gas-phase protolysis ScCp2Cl + HI → ScCp2I + HCl / collision-limit rate theory on ωB97M-V//ωB97X-D3(BJ) (remark: this method missed its lab check on rates; no saddle was found, and the real rate may be far lower) / log10 of an upper bound on the fraction of collisions that lead to reaction at 100 °C in the high-pressure limit: -0.7 / log10 of an upper bound on the fraction of collisions that lead to reaction at 200 °C in the high-pressure limit: -0.6 / log10 of an upper bound on the fraction of collisions that lead to reaction at 300 °C in the high-pressure limit: -0.6 / log10 of an upper bound on the fraction of collisions that lead to reaction at 400 °C in the high-pressure limit: -0.6
gas-phase protolysis Ir(acac)(cod) + CH3CH(CH3)OH → Ir(CH3CH(CH3)O)(cod) + Hacac, Hacac: acetylacetone (enol), acac: acetylacetonate, cod: 1,5-cyclooctadiene / collision-limit rate theory on ωB97M-V//ωB97X-D3(BJ) (remark: this method missed its lab check on rates; no saddle was found, and the real rate may be far lower) / log10 of an upper bound on the fraction of collisions that lead to reaction at 100 °C in the high-pressure limit: -19.0 / log10 of an upper bound on the fraction of collisions that lead to reaction at 200 °C in the high-pressure limit: -14.9 / log10 of an upper bound on the fraction of collisions that lead to reaction at 300 °C in the high-pressure limit: -12.3 / log10 of an upper bound on the fraction of collisions that lead to reaction at 400 °C in the high-pressure limit: -10.4
gas-phase proton-transfer reaction ReCl₅ + HCOOH → Re(HCOO)Cl₄ + HCl / collision-limit rate theory on ωB97M-V//ωB97X-D3(BJ) (remark: this method missed its lab check on rates; no saddle was found, and the real rate may be far lower; strong spin-orbit coupling is left out) / log10 of an upper bound on the fraction of collisions that lead to reaction at 100 °C in the high-pressure limit: -0.6 / log10 of an upper bound on the fraction of collisions that lead to reaction at 200 °C in the high-pressure limit: -0.7 / log10 of an upper bound on the fraction of collisions that lead to reaction at 300 °C in the high-pressure limit: -0.8 / log10 of an upper bound on the fraction of collisions that lead to reaction at 400 °C in the high-pressure limit: -0.8